Calculated properties

When amorphous In<sub>0.38</sub>Zn<sub>0.36</sub>Ga<sub>0.26</sub>O<sub>1.32</sub> is calculated with r2SCAN+rVV10 (remark: a learned potential made the glass), the electronic contribution to the dielectric constant is 4.18 and the static dielectric constant (electronic + ionic) is 14.2.
When amorphous Si90Y10 oxynitride with 63% N is calculated with r2SCAN+rVV10 (remark: a learned potential made the glass), the electronic contribution to the dielectric constant is 3.52 and the static dielectric constant (electronic + ionic) is 7.85.
We ran r2SCAN+rVV10 on amorphous In<sub>0.1</sub>Ge<sub>0.23</sub>As<sub>0.35</sub>Se<sub>0.32</sub> (remark: a learned potential made the glass) and found that its electronic contribution to the dielectric constant is 13.4 and its static dielectric constant (electronic + ionic) is 20.6.
When amorphous Zr<sub>0.35</sub>Ta<sub>0.28</sub>Nb<sub>0.27</sub>Ge<sub>0.1</sub>O<sub>2.275</sub> is calculated with r2SCAN+rVV10 (remark: a learned potential made the glass), the electronic contribution to the dielectric constant is 4.42 and the static dielectric constant (electronic + ionic) is 20.4.